First-principles data

In vacancy near the amorphous-Al₂O₃/bixbyite-In₂O₃(001) interface, 3.7 Å away from interface 1, within the bixbyite In₂O₃ / TASK (remark: one site in one model; the same calculation in HSE06 missed its lab check) / charge-transition level (+1/0) above the valence band edge of bixbyite In₂O₃ 0.10 eV / charge-transition level (0/-2) above the valence band edge of bixbyite In₂O₃ 1.06 eV / charge-transition level (0/-3) above the valence band edge of bixbyite In₂O₃ 1.09 eV